Q: What does r2SCAN+rVV10 give for KPrI6 in P2/m (remark: 4f levels left out)?
A: The calculated electronic band gap is 1.74 eV.

Q: What does r2SCAN give for Ti2OsIr5B in P4/nmm?
A: The density ρ is 16.98 g cm⁻³, the decomposition energy (negative if stable) is 22 meV/atom, the cohesive energy is 7.29 eV per atom and the density of states at the Fermi energy is 0.27 per eV per atom.

Q: What does PBE give for Cs2HgSe2 in Pbam?
A: The net spin moment is 0.00 μ_B/atom.

Task: estimate the PBE result for Gd2Mg3Au5 in I4/m.
Answer: density ρ 10.94 g cm⁻³, decomposition energy (negative if stable) 16 meV/atom, cohesive energy 3.42 eV per atom and density of states at the Fermi energy 0.59 per eV per atom

Q: What does r2SCAN give for TiCu4Be in P-6m2?
A: The net spin moment is 0.00 μ_B/atom.

Task: estimate the r2SCAN result for TlYF6 in P21/m.
Answer: density ρ 6.91 g cm⁻³, decomposition energy (negative if stable) 5 meV/atom and cohesive energy 4.68 eV per atom

Q: What does HSE06 give for Al3BC in P63/mmc?
A: The calculated electronic band gap is 0.99 eV.

Q: What does r2SCAN give for HgTi2N2Cl4 in P21/c?
A: The volume is 21.3 Å³/atom.

Task: estimate the r2SCAN+rVV10 result for Ba2Cu3O4Br2 in C2/m.
Answer: enthalpy of formation -1.65 eV per atom

Q: What does HSEsol give for K2TiTeS2 in Cmcm?
A: The calculated lowest direct bandgap is 1.37 eV, the density ρ is 3.13 g cm⁻³ and the decomposition energy (negative if stable) is -1 meV/atom.

Q: What does HSE06 give for KMn4AsTe3 in I4mm?
A: The calculated lowest direct bandgap is 0.71 eV.

Task: estimate the HSE06 result for La2ThSnS3 in Cc.
Answer: calculated electronic band gap 0.22 eV